Computed values

Within GGA-PBEsol, titanium silicide (TiSi2) (Fddd, no. 70) (C54 structure, axes b < a < c, in compression along [100], other stresses relaxed) (remark: not checked against measurements; in r2SCAN an instability sets in before the peak; the crystal gives way abruptly) is found to have a first-peak true compressive stress of the perfect crystal of 76.8 GPa and a compressive ε_eng at σ_peak of 14.5 %.